monoclinic Lu2Si2O7 in No. 12 was studied in DFT (PBE), where its minimum distance from Si to its nearest neighbors equals 1.638 Å and its longest Si bond length in the first coordination shell equals 1.649 Å.
HfZrSi3 in Cc was studied in r2SCAN meta-GGA, where its minimum distance from Si to its nearest neighbors equals 2.463 Å and its longest Si bond length in the first coordination shell equals 3.017 Å.
monoclinic HfTi3Si4 in No. 6 was studied in DFT (PBEsol), where its minimum distance from Si to its nearest neighbors equals 2.395 Å and its longest Si bond length in the first coordination shell equals 2.829 Å.
monoclinic GeSi2N4 in No. 6 was studied in DFT-LDA, where its minimum distance from Si to its nearest neighbors equals 1.715 Å and its longest Si bond length in the first coordination shell equals 1.767 Å.
Within DFT (PBEsol), WTiSi2 in Pm is found to have a minimum distance from Si to its nearest neighbors of 2.481 Å and a longest Si bond length in the first coordination shell of 2.663 Å.
edgarbaileyite (Hg6Si2O7) was studied in DFT (PBEsol), where its minimum distance from Si to its nearest neighbors equals 1.624 Å and its longest Si bond length in the first coordination shell equals 1.655 Å.
monoclinic CoPdSi2 in No. 4 was studied in DFT (PBEsol), where its minimum distance from Si to its nearest neighbors equals 2.344 Å and its longest Si bond length in the first coordination shell equals 2.985 Å.
Within r2SCAN meta-GGA, monoclinic Pt2Ni2SiGe3 in No. 6 is found to have a minimum distance from Si to its nearest neighbors of 2.321 Å and a longest Si bond length in the first coordination shell of 2.883 Å.
Within DFT (PBEsol), monoclinic PdNi3Sn2Si2 in No. 6 is found to have a minimum distance from Si to its nearest neighbors of 2.255 Å and a longest Si bond length in the first coordination shell of 2.485 Å.
Within DFT (PBEsol), monoclinic SnGe2SiO8 in No. 6 is found to have a minimum distance from Si to its nearest neighbors of 1.770 Å and a longest Si bond length in the first coordination shell of 1.863 Å.
SnGeSiN4 in Pm was studied in DFT (PBE), where its minimum distance from Si to its nearest neighbors equals 1.719 Å and its longest Si bond length in the first coordination shell equals 1.836 Å.
monoclinic CoPt4Pd3Si8 in No. 6 was studied in r2SCAN meta-GGA, where its minimum distance from Si to its nearest neighbors equals 2.307 Å and its longest Si bond length in the first coordination shell equals 2.811 Å.
Within DFT (PBE), monoclinic MgZnSi2N4 in No. 4 is found to have a minimum distance from Si to its nearest neighbors of 1.741 Å and a longest Si bond length in the first coordination shell of 1.773 Å.
Within r2SCAN meta-GGA, monoclinic Ge4Si3C in No. 8 is found to have a minimum distance from Si to its nearest neighbors of 1.955 Å and a longest Si bond length in the first coordination shell of 2.413 Å.
Within DFT (PBE), monoclinic SiGeO4 in No. 4 is found to have a minimum distance from Si to its nearest neighbors of 1.615 Å and a longest Si bond length in the first coordination shell of 1.639 Å.
Within r2SCAN meta-GGA, monoclinic Pb2GeSi5 in No. 8 is found to have a minimum distance from Si to its nearest neighbors of 2.413 Å and a longest Si bond length in the first coordination shell of 2.618 Å.